First-principles data

When the reactant complex of the gas-phase protolysis IrCp(CO)2 + HCOOH → Ir(HCOO)(CO)2 + CpH (S = 0) is calculated with r2SCAN-D4//ωB97X-D3(BJ) (remark: not checked against measurements), the enthalpy relative to the separated reactants at 298 K is -34.5 kJ/mol.
We ran PW6B95-D3(BJ)//ωB97X-D3(BJ) on the encounter complex for gas-phase conversion of TiF<sub>4</sub> and Al(C<sub>2</sub>H<sub>5</sub>)<sub>3</sub> into Ti(C<sub>2</sub>H<sub>5</sub>)F<sub>3</sub> and Al(C<sub>2</sub>H<sub>5</sub>)<sub>2</sub>F by ligand exchange (S = 0) (remark: not checked against measurements) and found that its enthalpy relative to the separated reactants at 298 K is -28.4 kJ/mol.
When an intermediate of the gas-phase ligand exchange HfF4 + SiH2Cl2 → HfHF3 + SiHCl2F (singlet, with both the old and the new bonds) is calculated with PBE0-D3(BJ)//ωB97X-D3(BJ) (remark: not checked against measurements), the enthalpy relative to the separated reactants at 298 K is 64.3 kJ/mol.
We ran PW6B95-D3(BJ)//ωB97X-D3(BJ) on the reactant complex of the gas-phase reaction MoH2Cp2 + HOSiH2OSiH2OH → MoH(OSiH2OSiH2OH)Cp2 + H2 (singlet; path: proton relay through the neighboring OH; second reactant: a molecular model of a pair of neighbouring silanols; surface modeled: silica) (remark: not checked against measurements) and found that its enthalpy relative to the separated reactants at 298 K is -59.1 kJ/mol.
When the product complex of the gas-phase abstraction RuOF4 + CH3 → RuOF3 + CH3F (doublet) is calculated with PBE0-D3(BJ)//ωB97X-D3(BJ) (remark: not checked against measurements), the enthalpy relative to the separated reactants at 298 K is -225.7 kJ/mol.
We ran PBE0-D3(BJ)//ωB97X-D3(BJ) on the pre-reactive complex of the abstraction RhCl(PF3)2 + SiCl3 → Rh(PF3)2 + SiCl4 in the gas phase (calculated as a doublet) (remark: not checked against measurements) and found that its enthalpy relative to the separated reactants at 298 K is -187.4 kJ/mol.
We ran PW6B95-D3(BJ)//ωB97X-D3(BJ) on the reactant complex of the gas-phase abstraction Ru(C2H5)Cp(CO)2 + OH → Ru(C2H4)Cp(CO)2 + H2O (calculated as a doublet) (remark: not checked against measurements) and found that its enthalpy relative to the separated reactants at 298 K is -12.6 kJ/mol.
When the entrance-channel complex of the gas-phase C<sub>6</sub>H<sub>5</sub>NH<sub>2</sub> + Si(OCH<sub>3</sub>)(OSiH<sub>3</sub>)<sub>3</sub> → CH<sub>3</sub>OH + Si(OSiH<sub>3</sub>)<sub>3</sub>(NHC<sub>6</sub>H<sub>5</sub>) reaction (singlet; second reactant: a molecular model of a methoxy group; surface modeled: silica) is calculated with PBE0-D3(BJ)//ωB97X-D3(BJ) (remark: not checked against measurements), the enthalpy relative to the separated reactants at 298 K is -30.2 kJ/mol.
We ran PW6B95-D3(BJ)//ωB97X-D3(BJ) on the entrance-channel complex of the gas-phase Al(CH<sub>3</sub>)<sub>3</sub> + Si(O)(OSiH<sub>3</sub>)<sub>3</sub> → Al(CH<sub>2</sub>)(CH<sub>3</sub>)<sub>2</sub> + Si(OH)(OSiH<sub>3</sub>)<sub>3</sub> reaction (doublet; second reactant: a molecular model of a non-bridging oxygen, which is an Si-O radical; surface modeled: silica) (remark: not checked against measurements) and found that its enthalpy relative to the separated reactants at 298 K is -278.0 kJ/mol.
When the reactant-complex minimum on the gas-phase potential energy surface for CH<sub>3</sub>C(O)OH + cyclo[OSiH<sub>2</sub>OSiH<sub>2</sub>] → CH<sub>3</sub>C(O)OSiH<sub>2</sub>OSiH<sub>2</sub>OH (singlet; second reactant: a molecular model of a siloxane ring of two Si; surface modeled: silica) is calculated with ωB97M-V//ωB97X-D3(BJ) (remark: not checked against measurements), the enthalpy relative to the separated reactants at 298 K is -57.1 kJ/mol.
We ran PW6B95-D3(BJ)//ωB97X-D3(BJ) on the reactant complex of the gas-phase reaction Hf(CH3O)3Cp + Si(NH2)4 → Hf(NHSi(NH2)3)(CH3O)2Cp + CH3OH (singlet; second reactant: a molecular model of an amino group; surface modeled: silicon nitride) (remark: not checked against measurements) and found that its enthalpy relative to the separated reactants at 298 K is -53.9 kJ/mol.
We ran ωB97M-V//ωB97X-D3(BJ) on the reactant complex of the gas-phase oxidative addition Rh(MeCp) + HI → RhH(MeCp)I (multiplicity = 3) (remark: not checked against measurements) and found that its enthalpy relative to the separated reactants at 298 K is -72.3 kJ/mol.
When an intermediate of the gas-phase ligand exchange Pt(CH3)2(cod) + AlH3 → PtH(CH3)(cod) + AlH2(CH3) (singlet, with both the old and the new bonds; cod: 1,5-cyclooctadiene) is calculated with PBE0-D3(BJ)//ωB97X-D3(BJ) (remark: not checked against measurements), the enthalpy relative to the separated reactants at 298 K is -93.5 kJ/mol.
When a ligand-transfer intermediate in the gas-phase reaction RhF<sub>6</sub> + Al(CH<sub>3</sub>)<sub>3</sub> → Rh(CH<sub>3</sub>)F<sub>5</sub> + Al(CH<sub>3</sub>)<sub>2</sub>F (quartet, whose only reacting bonds are the old Rh-F and the new Al-F) is calculated with r2SCAN-D4//ωB97X-D3(BJ) (remark: not checked against measurements), the enthalpy relative to the separated reactants at 298 K is -312.5 kJ/mol.
We ran r2SCAN-D4//ωB97X-D3(BJ) on the entrance-channel complex of the gas-phase MoO<sub>2</sub>Br<sub>2</sub> + Si(OSiH<sub>3</sub>)<sub>3</sub> → MoOBr<sub>2</sub> + Si(O)(OSiH<sub>3</sub>)<sub>3</sub> reaction (doublet; second reactant: a molecular model of an E′ centre, which is a threefold Si with an unpaired electron; surface modeled: silica) (remark: not checked against measurements) and found that its enthalpy relative to the separated reactants at 298 K is -23.3 kJ/mol.
We ran PBE0-D3(BJ)//ωB97X-D3(BJ) on the reactant complex of the gas-phase reaction Zr(N(CH3)2)4 + HOSiH2OSiH2OH → Zr(OSiH2OSiH2OH)(N(CH3)2)3 + HN(CH3)2 (singlet; second reactant: a molecular model of a pair of neighbouring silanols; surface modeled: silica) (remark: not checked against measurements) and found that its enthalpy relative to the separated reactants at 298 K is -77.3 kJ/mol.
We ran r2SCAN-D4//ωB97X-D3(BJ) on the reactant complex of the gas-phase reaction Ru(cyclo[CHCHCHCHN])(EtCp) + SiF(OSiH3)3 → Ru(EtCp)F + Si(OSiH3)3(cyclo[NCHCHCHCH]) (singlet; second reactant: a molecular model of a fluoride; surface modeled: silica) (remark: not checked against measurements) and found that its enthalpy relative to the separated reactants at 298 K is -35.3 kJ/mol.
We ran PBE0-D3(BJ)//ωB97X-D3(BJ) on the encounter complex for gas-phase conversion of Al(CH<sub>3</sub>)<sub>2</sub>Cl and SiH<sub>2</sub>Cl<sub>2</sub> into AlH(CH<sub>3</sub>)Cl and SiHCl<sub>2</sub>CH<sub>3</sub> by ligand exchange (S = 0) (remark: not checked against measurements) and found that its enthalpy relative to the separated reactants at 298 K is -33.4 kJ/mol.
When the SiCl<sub>4</sub>···N<sub>2</sub>H<sub>4</sub> precursor complex on the gas-phase protolysis pathway to SiCl<sub>3</sub>NHNH<sub>2</sub> + HCl (S = 0) is calculated with PW6B95-D3(BJ)//ωB97X-D3(BJ) (remark: not checked against measurements), the enthalpy relative to the separated reactants at 298 K is -25.1 kJ/mol.
When the entrance-channel complex of the gas-phase Al(CH<sub>3</sub>)<sub>3</sub> + HOSiH<sub>2</sub>OSiH<sub>2</sub>OH → Al(OSiH<sub>2</sub>OSiH<sub>2</sub>OH)(CH<sub>3</sub>)<sub>2</sub> + CH<sub>4</sub> reaction (singlet; path: proton relay through the neighboring OH; second reactant: a molecular model of a pair of neighbouring silanols; surface modeled: silica) is calculated with r2SCAN-D4//ωB97X-D3(BJ) (remark: not checked against measurements), the enthalpy relative to the separated reactants at 298 K is -80.1 kJ/mol.
When the pre-reaction complex of the gas-phase protolysis AlCl3 + HCOOH → Al(HCOO)Cl2 + HCl (calculated as a singlet) is calculated with PBE0-D3(BJ)//ωB97X-D3(BJ) (remark: not checked against measurements), the enthalpy relative to the separated reactants at 298 K is -137.3 kJ/mol.
When an intermediate of the gas-phase ligand exchange Co(tmeda)Cl2 + AlH3 → CoH(tmeda)Cl + AlH2Cl (quartet, with both the old and the new bonds; tmeda: tetramethylethylenediamine) is calculated with PBE0-D3(BJ)//ωB97X-D3(BJ) (remark: not checked against measurements), the enthalpy relative to the separated reactants at 298 K is -123.1 kJ/mol.
When the reactant complex of the gas-phase abstraction Ru(EtCp)(dmpd) + H → Ru(CH3C(CH2)CHC(CH2)CH2)(EtCp) + H2 (doublet; dmpd: 2,4-dimethylpentadienyl) is calculated with ωB97M-V//ωB97X-D3(BJ) (remark: not checked against measurements), the enthalpy relative to the separated reactants at 298 K is -79.5 kJ/mol.
We ran PBE0-D3(BJ)//ωB97X-D3(BJ) on the reactant complex of the gas-phase oxygen transfer MoCl4 + N2O → MoOCl4 + N2 (triplet) (remark: not checked against measurements) and found that its enthalpy relative to the separated reactants at 298 K is -11.4 kJ/mol.